According to HSE, rhombohedral Ba3Co2O8 (R-3m) has a theoretical band gap of 2.66 eV. At the r2SCAN shifted to the HSE06 gap level, tetragonal CsLiMnS2 (I-4m2) shows a refractive index n (λ → ∞) of 2.03, an electronic contribution to the dielectric constant of 4.11, an optical constant n at 589 nm of 2.10, a birefringence in the long-wavelength limit of 0.100, a birefringence value (Δn) at λ = 589 nm of 0.125 and an Abbe's number of 20. At the r²SCAN level, Ti6PtIn (Pm-3) shows a theoretical Eg^SOC of 0.00 eV. According to r²SCAN, cubic V3Al2N (P4_132) has a volume per atom of 11.9 A^3/atom. At the r2SCAN+rVV10 level, monoclinic LiInAlBr5 (C2/c) shows an E_above_hull of 33 meV per atom, a cohesive energy of the solid of 3.17 eV per atom and a calculated density of 3.73 g/cm^3. At the r²SCAN level, orthorhombic Hf3Co2Ir (Cmmm) shows an unscreened Drude plasma frequency ħω_p of 4.03 eV, a lowest bare plasma energy over all polarisations of 3.33 eV, a lowest bulk plasmon energy of 16.27 eV, a fraction of incident sunlight absorbed by an opaque specimen of 50 %, a light transmittance τv of a 10 nm layer of 29 % and a spectral width of the hyperbolic regime of 0.00 eV. According to r²SCAN, ScCuGa (P63/mmc) has a Sc 3d projected DOS at the Fermi level (states/eV per Sc atom) of 0.72, a Cu 3d projected DOS at the Fermi level (states/eV per Cu atom) of 0.13, a Ga 4s projected DOS at the Fermi level (states/eV per Ga atom) of 0.010 and a Ga 4p projected DOS at the Fermi level (states/eV per Ga atom) of 0.39. According to r²SCAN, tetragonal NbPd5Al (P4/mmm) has a G-modulus of 73.9 GPa, a Young's modulus E of 195 GPa, a Poisson's ratio of 0.32, a calculated density of 9.93 g/cm^3, a B of 178 GPa and a universal anisotropy factor AU of 0.20. At the r²SCAN level, hexagonal NdAuIn (P-62m) shows a DOS at the Fermi level of 0.44 per eV per atom. According to r2SCAN+U, trigonal YMnPaO6 (P312) has an E_above_hull of 192 meV per atom, a calculated density of 6.79 g/cm^3 and a SOC-corrected formation energy of -3.179 eV per atom. In the lab, ZrMo2 (Fd-3m) shows a bulk modulus of 200.4 GPa (C15, sample with 5% Mo second phase, 0.7% porosity, ultrasonic velocities). According to r²SCAN, C15 ZrMo2 has a bulk modulus of 196 GPa. According to r²SCAN, CrFe2PtN (P4/mmm) has a ħω_p of 3.38 eV, a Fermi-surface rms average of vF of 3.31 ×10⁵ m/s, a resistivity–mean free path product (ρλ) of 16.2 ×10⁻¹⁶ Ω m², a minimum plasma frequency of 2.98 eV, a plasma frequency along the direction where it is highest of 3.56 eV and a resistivity scaling figure of merit ρλ for the best axis of 15.5 ×10⁻¹⁶ Ω m². According to r²SCAN, orthorhombic HfNbV (Imma) has a total DOS at the Fermi energy calculated with SOC of 1.24 per eV per atom and a cohesive energy per atom with spin-orbit coupling (SOC) of 5.64 eV per atom. According to r²SCAN, tetragonal MnCu15Au4 (P4/mmm) has a total DOS at the Fermi energy calculated with SOC of 0.31 per eV per atom. At the r²SCAN level, trigonal Ti8Au2C3N3 (P-3m1) shows a volume per atom of 11.7 A^3/atom. At the r²SCAN level, Nb3Co3N (Fd-3m) shows a Nb 4d projected DOS at the Fermi level (states/eV per Nb atom) of 0.93, a Co 3d projected DOS at the Fermi level (states/eV per Co atom) of 0.86 and a N 2p projected DOS at the Fermi level (states/eV per N atom) of 0.093. According to r²SCAN, orthorhombic RhCu3 (Cmmm) has a Rh 4d projected DOS at the Fermi level (states/eV per Rh atom) of 1.44 and a Cu 3d projected DOS at the Fermi level (states/eV per Cu atom) of 0.21. According to r²SCAN, tetragonal YGa2Si (P4/mmm) has a Ga–Ga nearest-neighbor distance of 2.94 Å and an Y–Si nearest-neighbor distance of 2.94 Å. According to r²SCAN, tetragonal La2Pt4BiSb3 (P-4m2) has a La 5d projected DOS at the Fermi level (states/eV per La atom) of 0.45, a La 4f projected DOS at the Fermi level (states/eV per La atom) of 0.091, a Pt 5d projected DOS at the Fermi level (states/eV per Pt atom) of 0.23, a Bi 6s projected DOS at the Fermi level (states/eV per Bi atom) of 0.031, a Bi 6p projected DOS at the Fermi level (states/eV per Bi atom) of 0.25 and a Sb 5s projected DOS at the Fermi level (states/eV per Sb atom) of 0.032. At the r²SCAN level, Ce3Ru4Sn13 (Pm-3n) shows a total magnetic moment per atom of 0.00 μB/atom. At the r2SCAN+rVV10 level, Cs2HgO2 (I4/mmm) shows a bulk/shear modulus ratio of 2.86, a longitudinal acoustic velocity of 2.63 km/s, a S-wave velocity VS of 1.28 km/s, an average sound velocity of 1.44 km/s, a ΘD of 143 K and a glass limit of κ_lat of 0.32 W/m·K. At the r²SCAN level, orthorhombic Ce2CuPuS5 (Cmc2_1) shows a theoretical direct gap Eg^dir of 0.08 eV. At the r²SCAN level, tetragonal LaPd2P2 (I4/mmm) shows an electric field gradient (EFG) Vzz at lanthanum nuclei of -1.83 ×10²¹ V/m², a La-site field-gradient asymmetry parameter of 0.00, an absolute value of eQV_zz/h at the lanthanum nucleus of 9.11 MHz, a highest NQR transition frequency for La of 1.95 MHz, an electric field gradient (EFG) Vzz at phosphorus nuclei of 6.70 ×10²¹ V/m² and a P-site field-gradient asymmetry parameter of 0.00. At the r²SCAN level, monoclinic Y2ZnPdO6 (P2_1/c) shows an occupation n_4d per Y atom of 1.2, a mean energy of the filled yttrium 4d states measured from the valence band edge of -3.17 eV, an occupation n_3d per Zn atom of 9.9, a mean energy of the filled zinc 3d states measured from the valence band edge of -4.80 eV, an occupation n_4d per Pd atom of 7.9 and a mean energy of the filled palladium 4d states measured from the valence band edge of -3.68 eV.